Formula & Case & Method & Remark & q for E_VBM ≤ EF ≤ E_CBM in a-Si₃N₄ [e] \\
\hline
N dangling bond (backed by two Si) with O in place of the N near the interface of SiO2 on Si3N4 & within non-crystalline Si₃N₄, 0.4 Å from interface no. 1 & DFT-HSE06 & one site in one model; shallow levels aren't counted & 0.00 \\